r2SCAN+rVV10 gives one Re atom on free-standing pristine hexagonal bilayer SiO2 (at the transition state for passing through) an atom-to-midplane distance of the sheet of 2.02 Å, a q_Bader(Re) of 0.15 e, a Hirshfeld magnetic moment of Re of 4.24 μ_B, a total magnetic moment of 5 μ_B, a shortest Re–O interatomic distance of 2.72 Å and a shortest Re–Si interatomic distance of 3.10 Å. r2SCAN+rVV10 predicts that Sb single atom + V_S(top) + V_S(bottom), nearest pair, in free-standing 1T-SnS₂ monolayer (at the transition state for passing through) has an atom-to-midplane distance of the sheet of 0.20 Å, a q_Bader(Sb) of 0.27 e, a shortest Sb–Sn interatomic distance of 2.75 Å and a sheet distortion energy (E_dist) of 2.63 eV. r2SCAN+rVV10 predicts that Ru single atom on free-standing 1H-phase MoS₂ monolayer with one Re dopant occupying one Mo site (at the transition state for passing through) has an atom-to-midplane distance of the sheet of 0.18 Å, a q_Bader(Ru) of 0.31 e, a Hirshfeld magnetic moment of Ru of 0.10 μ_B, a total magnetic moment of 1 μ_B, a shortest Ru–S interatomic distance of 2.24 Å and a shortest Ru–Re interatomic distance of 2.29 Å. r2SCAN+rVV10 predicts that a single Kr atom interacting with a perfect free-standing graphene monolayer (at the transition state for passing through) (remark: bonds of the sheet break open) has a distance to the membrane center plane of 0.46 Å, a q_Bader(Kr) of 0.38 e, a shortest guest–sheet Kr–C distance of 1.90 Å, an aperture expansion (mean in-plane nearest-neighbor displacement away from the guest) of 0.19 Å, a displacement of the most displaced sheet atom of 2.74 Å and an E_def(sheet) of 15.39 eV. r2SCAN+rVV10 gives single Zn adatom on freestanding single-layer h-BN with an N-centred tetravacancy (central N and its three neighbours removed) (where it lands) (remark: this method missed its lab check) an atom-to-midplane distance of the sheet of 0.06 Å. r2SCAN+rVV10 gives Li adatom on free-standing 1H-MoS₂ monolayer with a MoS_6 vacancy, one Mo removed with all six nearest S (at the transition state for passing through) an atom-to-midplane distance of the sheet of 0.00 Å, a q_Bader(Li) of 0.87 e, a Hirshfeld magnetic moment of Li of 0.12 μ_B, a total magnetic moment of 5 μ_B, a shortest Li–Mo interatomic distance of 3.07 Å and a sheet distortion energy (E_dist) of 0.03 eV. r2SCAN+rVV10 gives lone vanadium atom on a free-standing one-layer 1T-SnS₂ membrane with two S vacancies, one in each face and as near each other as possible (where it lands) (remark: this method missed its lab check) an atom-to-midplane distance of the sheet of 0.23 Å. rev-vdW-DF2 gives individual Au atom on a free-standing 1H-TaS₂ membrane with a single-atom Ta vacancy (where it lands) (remark: the same calculation in r2SCAN+rVV10 missed its lab check) an atom-to-midplane distance of the sheet of 1.91 Å. r2SCAN+rVV10 gives Ag adatom on freestanding perfect graphene, biaxially stretched by 2% (at the transition state for passing through) an atom-to-midplane distance of the sheet of 0.62 Å, a q_Bader(Ag) of 0.59 e, a Hirshfeld magnetic moment of Ag of 0.08 μ_B, a total magnetic moment of 1 μ_B, a shortest Ag–C interatomic distance of 2.03 Å and a sheet distortion energy (E_dist) of 13.49 eV. r2SCAN+rVV10 predicts that single-atom In on a suspended graphene sheet with a 4N-substituted divacancy rim (at the transition state for passing through) has an atom-to-midplane distance of the sheet of 0.00 Å, a q_Bader(In) of 1.72 e, a Hirshfeld magnetic moment of In of 0.00 μ_B, a total magnetic moment of 0 μ_B, a shortest In–N interatomic distance of 2.02 Å and a sheet distortion energy (E_dist) of 1.19 eV. r2SCAN+rVV10 gives Rh adatom on freestanding perfect graphene, biaxially stretched by 6% (at the transition state for passing through) an atom-to-midplane distance of the sheet of 0.61 Å, a q_Bader(Rh) of 0.57 e, a Hirshfeld magnetic moment of Rh of 0.50 μ_B, a total magnetic moment of 1 μ_B, a shortest Rh–C interatomic distance of 1.94 Å and a sheet distortion energy (E_dist) of 9.10 eV. r2SCAN+rVV10 predicts that Bi single atom on free-standing 1H-phase MoS₂ monolayer with one Re dopant occupying one Mo site (where it lands) (remark: this method missed its lab check) has an atom-to-midplane distance of the sheet of 4.48 Å. r2SCAN+rVV10 predicts that individual Hf atom on a free-standing 1H-MoSe₂ membrane with a single-atom Mo vacancy (where it lands) (remark: this method missed its lab check) has an atom-to-midplane distance of the sheet of 2.69 Å. r2SCAN+rVV10 gives one Ta atom on free-standing pristine monolayer 1T-PtS2 (at the transition state for passing through) an atom-to-midplane distance of the sheet of 0.57 Å, a q_Bader(Ta) of 2.05 e, a Hirshfeld magnetic moment of Ta of 0.02 μ_B, a total magnetic moment of 1 μ_B, a shortest Ta–S interatomic distance of 2.34 Å and a shortest Ta–Pt interatomic distance of 2.49 Å. r2SCAN+rVV10 gives a single helium atom on a perfect, unsupported hexagonal SiO₂ double layer (in its physisorption well) a distance to the membrane center plane of 3.90 Å, a q_Bader(He) of -0.01 e, a shortest guest–sheet He–O distance of 3.14 Å, a displacement of the most displaced sheet atom of 0.02 Å and a total spin magnetic moment of 0.00 μ_B. r2SCAN+rVV10 gives an individual S atom on a defect-free, free-standing trigonal prismatic (1H) WS₂ monolayer (where it lands) a distance to the membrane center plane of 3.44 Å, a q_Bader(S) of -0.14 e, a magnetic moment in the PAW sphere of S of 0.00 μB, a shortest distance from the guest S to the sheet's S of 1.93 Å, a displacement of the most displaced sheet atom of 0.06 Å and a total spin magnetic moment of 0.00 μ_B.